At the r²SCAN level, Sc<sub>3</sub>NiPd<sub>2</sub> (P-3m1, no. 164) shows a V<sub>zz</sub>(Ni) of 0.41 ×10²¹ V/m², a Ni-site field-gradient asymmetry parameter of 0.00, an absolute value of eQV_zz/h at the nickel nucleus of 1.62 MHz and a highest zero-field quadrupole resonance frequency of the Ni nuclei of 0.810 MHz.
At the r²SCAN level, Rb<sub>2</sub>Li<sub>5</sub>B<sub>7</sub>O<sub>14</sub> (Ama2, no. 40) shows a V<sub>zz</sub>(Rb) of 3.30 ×10²¹ V/m², a Rb-site field-gradient asymmetry parameter of 0.21, an absolute value of eQV_zz/h at the rubidium nucleus of 10.6 MHz and a highest zero-field quadrupole resonance frequency of the Rb nuclei of 5.36 MHz.
According to r²SCAN+rVV10, K3Y3PuS8 (R-3m) has a V<sub>zz</sub>(K) of -1.74 ×10²¹ V/m², a K-site field-gradient asymmetry parameter of 0.31, an absolute value of eQV_zz/h at the potassium nucleus of 2.54 MHz, a highest zero-field quadrupole resonance frequency of the K nuclei of 1.29 MHz, a V<sub>zz</sub>(Y) of 2.39 ×10²¹ V/m² and an Y-site field-gradient asymmetry parameter of 0.17.
According to r²SCAN, FeCoRh<sub>2</sub> (P4/mmm, no. 123) has a V<sub>zz</sub>(Fe) of -1.93 ×10²¹ V/m², a Fe-site field-gradient asymmetry parameter of 0.00, a V<sub>zz</sub>(Co) of -0.26 ×10²¹ V/m², a Co-site field-gradient asymmetry parameter of 0.00, an absolute value of eQV_zz/h at the cobalt nucleus of 2.69 MHz and a highest zero-field quadrupole resonance frequency of the Co nuclei of 0.575 MHz.
At the r²SCAN level, Sc3(SeO3)4F (P63) shows a V<sub>zz</sub>(Sc) of 3.38 ×10²¹ V/m², a Sc-site field-gradient asymmetry parameter of 0.44, an absolute value of eQV_zz/h at the scandium nucleus of 18.0 MHz, a highest zero-field quadrupole resonance frequency of the Sc nuclei of 3.78 MHz, a V<sub>zz</sub>(F) of -6.42 ×10²¹ V/m² and a F-site field-gradient asymmetry parameter of 0.00.
According to r²SCAN+U, vanadium ferrite (C2/m, no. 12) has a V<sub>zz</sub>(V) of 7.12 ×10²¹ V/m², a V-site field-gradient asymmetry parameter of 0.88, an absolute value of eQV_zz/h at the vanadium nucleus of 8.95 MHz and a highest zero-field quadrupole resonance frequency of the V nuclei of 1.76 MHz.
According to r²SCAN, CuPdRhSe<sub>4</sub> (Imma, no. 74) has a V<sub>zz</sub>(Cu) of 0.18 ×10²¹ V/m², a Cu-site field-gradient asymmetry parameter of 0.19, an absolute value of eQV_zz/h at the copper nucleus of 0.960 MHz, a highest zero-field quadrupole resonance frequency of the Cu nuclei of 0.483 MHz, a V<sub>zz</sub>(Rh) of -3.99 ×10²¹ V/m² and a Rh-site field-gradient asymmetry parameter of 0.24.
According to r²SCAN+U, RbUPuO6 (C2/m) has a V<sub>zz</sub>(Rb) of 1.01 ×10²¹ V/m², a Rb-site field-gradient asymmetry parameter of 0.71, an absolute value of eQV_zz/h at the rubidium nucleus of 3.26 MHz and a highest zero-field quadrupole resonance frequency of the Rb nuclei of 1.76 MHz.
At the r²SCAN level, ZrZn<sub>2</sub>Ge (I4/mmm, no. 139) shows a V<sub>zz</sub>(Zr) of -1.31 ×10²¹ V/m², a Zr-site field-gradient asymmetry parameter of 0.00, an absolute value of eQV_zz/h at the zirconium nucleus of 5.60 MHz, a highest zero-field quadrupole resonance frequency of the Zr nuclei of 1.68 MHz, a V<sub>zz</sub>(Ge) of -12.2 ×10²¹ V/m² and a Ge-site field-gradient asymmetry parameter of 0.00.
According to r²SCAN+U, Rb<sub>2</sub>MnU<sub>3</sub>O<sub>11</sub> (R-3c, no. 167) has a V<sub>zz</sub>(Rb) of 0.194 ×10²¹ V/m², a Rb-site field-gradient asymmetry parameter of 0.00, an absolute value of eQV_zz/h at the rubidium nucleus of 0.626 MHz, a highest zero-field quadrupole resonance frequency of the Rb nuclei of 0.313 MHz, a V<sub>zz</sub>(Mn) of -0.29 ×10²¹ V/m² and a Mn-site field-gradient asymmetry parameter of 0.00.
At the r²SCAN level, Ca<sub>3</sub>Cu<sub>6</sub>Zn<sub>2</sub> (Im-3m, no. 229) shows a V<sub>zz</sub>(Ca) of 2.15 ×10²¹ V/m², a Ca-site field-gradient asymmetry parameter of 0.00, an absolute value of eQV_zz/h at the calcium nucleus of 2.12 MHz, a highest zero-field quadrupole resonance frequency of the Ca nuclei of 0.454 MHz, a V<sub>zz</sub>(Cu) of 5.30 ×10²¹ V/m² and a Cu-site field-gradient asymmetry parameter of 0.13.
According to r²SCAN+rVV10, CsNaTl<sub>2</sub>Cl<sub>4</sub> (Imma, no. 74) has a V<sub>zz</sub>(Cs) of 6.14 ×10²¹ V/m², a Cs-site field-gradient asymmetry parameter of 0.48, an absolute value of eQV_zz/h at the cesium nucleus of 0.509 MHz, a highest zero-field quadrupole resonance frequency of the Cs nuclei of 0.107 MHz, a V<sub>zz</sub>(Na) of -0.53 ×10²¹ V/m² and a Na-site field-gradient asymmetry parameter of 0.25.
At the r²SCAN level, Tb<sub>4</sub>ZrAl<sub>15</sub> (R-3m, no. 166) shows a V<sub>zz</sub>(Zr) of 2.49 ×10²¹ V/m², a Zr-site field-gradient asymmetry parameter of 0.00, an absolute value of eQV_zz/h at the zirconium nucleus of 10.6 MHz and a highest zero-field quadrupole resonance frequency of the Zr nuclei of 3.18 MHz.
According to r²SCAN, Ca<sub>2</sub>Mg<sub>3</sub>Au<sub>2</sub>In (Cm, no. 8) has a V<sub>zz</sub>(In) of -3.79 ×10²¹ V/m², an In-site field-gradient asymmetry parameter of 0.52, an absolute value of eQV_zz/h at the indium nucleus of 70.8 MHz and a highest zero-field quadrupole resonance frequency of the In nuclei of 11.5 MHz.
According to r²SCAN, Ca<sub>2</sub>Ni<sub>4</sub>GaP<sub>3</sub> (P-4m2, no. 115) has a V<sub>zz</sub>(Ca) of -1.20 ×10²¹ V/m², a Ca-site field-gradient asymmetry parameter of 0.85, an absolute value of eQV_zz/h at the calcium nucleus of 1.19 MHz, a highest zero-field quadrupole resonance frequency of the Ca nuclei of 0.235 MHz, a V<sub>zz</sub>(Ga) of -8.85 ×10²¹ V/m² and a Ga-site field-gradient asymmetry parameter of 0.00.
According to r²SCAN, UMn<sub>2</sub>Ge<sub>2</sub> (I4/mmm, no. 139) has a V<sub>zz</sub>(Mn) of -1.07 ×10²¹ V/m², a Mn-site field-gradient asymmetry parameter of 0.11, an absolute value of eQV_zz/h at the manganese nucleus of 8.57 MHz, a highest zero-field quadrupole resonance frequency of the Mn nuclei of 2.56 MHz, a V<sub>zz</sub>(Ge) of 9.78 ×10²¹ V/m² and a Ge-site field-gradient asymmetry parameter of 0.06.